Calculated properties

According to PBEsol, a neutral missing Ta atom in a sheet of tantalum disulfide (36-site supercell) (remark: doubtful) has a mean density of states in a window of roughly ±0.4 eV centred on E_F of 0.596 states/eV per atom.

According to r2SCAN+rVV10, a vanadium dopant on a Mo site (site 2 of 2) in delta3-molybdenum mononitride (1 out of 16) has a mean density of states in a window of roughly ±0.4 eV centred on E_F of 0.393 states/eV per atom.

At the MS2 level, HfTi2VSi4 (Pmmm) shows a mean density of states in a window of roughly ±0.4 eV centred on E_F of 0.540 states/eV per atom.

According to r2SCAN, ordered Sn0.5Ge0.25Si0.25 (Pmm2) has a mean density of states in a window of roughly ±0.4 eV centred on E_F of 0.066 states/eV per atom.

At the r2SCAN level, a C dopant on a F site in Ta2F (Fmmm) (1 out of 12) shows a mean density of states in a window of roughly ±0.4 eV centred on E_F of 0.638 states/eV per atom.

According to PBE+D3(BJ), a Br dopant on a Te site in zirconium ditelluride (P-3m1) (doped with 12.5% bromine and biaxially strained by -0.75% in the (0001) plane) (remark: doubtful: the k-mesh, or the interpolation on it, may be too coarse) has a mean density of states in a window of roughly ±0.4 eV centred on E_F of 0.397 states/eV per atom.

At the PBE+D3(BJ) level, TaNbSe2Te2 (P-6m2) (remark: doubtful) shows a mean density of states in a window of roughly ±0.4 eV centred on E_F of 0.796 states/eV per atom.

At the PBEsol level, TiNbRh5Cu2Al5 (P4mm) shows a mean density of states in a window of roughly ±0.4 eV centred on E_F of 0.465 states/eV per atom and a mixing energy relative to Ti2Rh5Cu2Al5 and Nb2Rh5Cu2Al5 in the P4mm structure of 4.232 meV/atom.

At the PBE level, a neutral missing Ta atom in TaWS2Se2 (P-6m2) (24-site supercell) shows a mean density of states in a window of roughly ±0.4 eV centred on E_F of 0.373 states/eV per atom.

At the LDA level, a neutral missing Zr atom in HfZrS3Te (P3m1) (24-site supercell) shows a mean density of states in a window of roughly ±0.4 eV centred on E_F of 0.216 states/eV per atom.

According to LDA, a neutral Zr vacancy (site 2 of 3) in Zr3PtS4Te4 (Pm) (24-atom cell) has a mean density of states in a window of roughly ±0.4 eV centred on E_F of 0.325 states/eV per atom.

According to PBEsol, an In dopant on a Si site (next to 5 Ge, 1 Mo and 4 W) in MoW3Ge4Si4 (I4mm) (In doping level: 5%) has a mean density of states in a window of roughly ±0.4 eV centred on E_F of 0.205 states/eV per atom.